First-principles data

formula & system & method & remark & segregation energy at the most stable site, relative to a substitutional site in bulk Ru (negative = favorable segregation) [eV] \\
\hline
Pd solute at the (20-21)[1-210] symmetrical tilt grain boundary in hcp Ru & solute concentration at the boundary of 1 atom/0.72 nm² & RPBE & the same calculation in r2SCAN missed its lab check & -0.55 \\